When PtAg5 (No. 6) is calculated with vdW-DF, the density of states within about 0.4 eV of the Fermi level is 0.299 states/eV per atom.
When the (100) surface plane of Fe2PtNi (No. 119) (3.7 Å thick film) is calculated with vdW-DF2, the calculated band gap is 0.00 eV.
When Y3ScAl4 (No. 123) is calculated with PET-OMat-S (machine-learned potential), the volume is 22.3 Å³ per atom.
We ran LDA on VPd2Ag (No. 65) and found that its calculated band gap is 0.00 eV.
We ran r²SCAN on MoCoSi (No. 62) and found that its calculated band gap is 0.00 eV.
We ran SevenNet-l3i5 (machine-learned potential) on a neutral H interstitial in CsAgZrF6 (P312) (27-atom cell, from the pure elements) and found that its formation energy is 1.53 eV.
We ran r²SCAN on the (100) surface of Mg2AuGaSe4 (I-42m) (11.9 Å film) and found that its surface energy is 0.54 J/m².
When a Cu substitutional on Ni (CuNi) (next to 4 Al and 8 Ni) in ZrNi6Al (No. 123) (1-in-24 replacement) is calculated with PBEsol, the density of states within about 0.4 eV of the Fermi level is 0.662 states/eV per atom.
We ran HSE06 on neutral Te on the As site (TeAs) in CrAsTe (No. 198) (24 atoms per supercell, pure elements as reference) (remark: doubtful: it includes the strain energy of another functional's geometry) and found that its formation energy is 0.40 eV.
When a Co substitutional on Ti (CoTi) in Cu3Au-type TiPt3 (1-in-8 replacement) is calculated with r²SCAN (remark: doubtful), the density of states within about 0.4 eV of the Fermi level is 0.494 states/eV per atom.
When Y3PAs2 (No. 12) is calculated with HSE06, the calculated band gap is 0.00 eV.
We ran LDA on a Ge substitutional on B (GeB) in β-CaB2H8 (No. 84) (1-in-8 replacement) and found that its calculated widest gap near the Fermi level is 3.356 eV and its calculated gap between filled and empty levels is 0.279 eV.